First-principles data

The reaction [C8H17O3P]H* + MoO2Cl2 → [C8H17O3P]MoO2Cl* + HCl at a full inhibitor layer of octylphosphonic acid (bound by OctPO3H2 + OH* → PC8H18O3* + H2O; 4.1 per nm²) on a-SiO2 with an OH site density of 4.1 sites/nm² (cell footprint 1.45 nm²) was studied in rev-vdW-DF2//r²SCAN+rVV10 (remark: not checked against measurements; an unconfirmed saddle; one patch of a glass that a learned potential made; the slab has a lower form), where its transition-state energy (relative to the separated reactants) equals 0.58 eV and its activation barrier (from the adsorbed state) equals 1.03 eV.
The reaction C7H18NSi* → CH2* + C6H16NSi* at a full inhibitor layer of (diethylamino)trimethylsilane (bound by SiMe3(NEt2) → SiC7H18N* + ½ H2; 2.0 per nm²) on bare (110) face of tungsten (cell footprint 1.48 nm²) was studied in transition-state theory on rev-vdW-DF2//r²SCAN+rVV10 (remark: r2SCAN+rVV10 missed its lab check on layers' densities and losses; the products may lie far above their lowest places; with estimated vibrations), where its log10 of the reverse rate constant in s⁻¹ (250 °C) equals 7.6.
Within transition-state theory on r²SCAN+rVV10, the reaction C4H4N* + H2 → pyrrole + H* at a full inhibitor layer of pyrrole (bound by pyrrole → C4H4N* + ½ H2; 3.9 per nm²) on bare TiN(100) (1.78 nm² cell, gas at 10 Pa) (remark: this method missed its lab check on layers' densities and losses; a lower path may exist) is found to have a log10 of the reverse rate constant in s⁻¹ (250 °C) of 8.2 and a log10 of the reaction probability per collision (250 °C) of -10.7.
Within transition-state theory on r²SCAN+rVV10, tricarbonyl(trimethylenemethane)ruthenium adsorbed on a full inhibitor layer of ethanol (bound by EtOH → C2H5O* + ½ H2; 5.9 per nm²), less one molecule per cell, on bare (110) face of molybdenum (cell footprint 1.54 nm², gas pressure set to 10 Pa) (remark: not checked against measurements; it binds more strongly between the inhibitors; the reference layer relaxed to a lower form; with estimated vibrations) is found to have a log10 of the equilibrium fractional coverage by the intact molecule, ignoring reactions (250 °C) of -10.1.